DFT results

We ran scalar-relativistic Hartree-Fock on an isolated pair of neutral Sr and Ta atoms (lowest electronic state found, spin-unrestricted) (remark: unlike r2SCAN's) and found that its net number of unpaired spins (0.9 Å apart) is 1, its net number of unpaired spins (1.4 Å apart) is 5, its net number of unpaired spins (1.5 Å apart) is 5 and its net number of unpaired spins (1.6 Å apart) is 5. When the isolated neutral Sb–Os diatomic system (lowest electronic state found, unrestricted calculation) is calculated with scalar-relativistic r2SCAN, the net number of unpaired spins (0.4 Å apart) is 1, the net number of unpaired spins (0.6 Å apart) is 1, the net number of unpaired spins (0.7 Å apart) is 1, the net number of unpaired spins (0.8 Å apart) is 1, the net number of unpaired spins (0.9 Å apart) is 1 and the net number of unpaired spins (1 Å apart) is 1. We ran scalar-relativistic MP2 on an isolated pair of neutral V and Rb atoms (lowest electronic state found, spin-unrestricted) (remark: less sure, as one determinant describes the pair poorly; unlike r2SCAN's) and found that its net number of unpaired spins (2 Å apart) is 4, its net number of unpaired spins (2.2 Å apart) is 4 and its net number of unpaired spins (2.4 Å apart) is 4. When an isolated pair of neutral Be and Zr atoms (lowest electronic state found, spin-unrestricted) is calculated with scalar-relativistic r2SCAN, the net number of unpaired spins (1.5 Å apart) is 0.00 and the net number of unpaired spins (1.6 Å apart) is 0.00.